First-principles data

γ-Y2Si2O7, native Y interstitial, under the most favorable growth conditions for the defect / r²SCAN with HSE06 band edges (remark: further charges may be stable) / midgap formation energy: 2.12 eV
Zn2GaPN4 [I-4], N-on-Zn antisite, Wyck. 2a, frac. coords. 0 0 0 / HSE06 (remark: further charges may be stable) / (-2/-1) CTL above the VBM: 2.94 eV / (-2/-1) CTL below the CBM: 0.95 eV
molybdenite (MoS2) [P63/mmc], Se–F complex (Se_S–F_S) / HSE06 / binding energy Eb for Fermi energy at the valence band edge (positive = bound): 0.01 eV
CaCuAs [P63/mmc], Cu-on-Ca antisite / HSE06 / (-1/0) CTL above the VBM: 0.00 eV / (-1/0) CTL below the CBM: 0.52 eV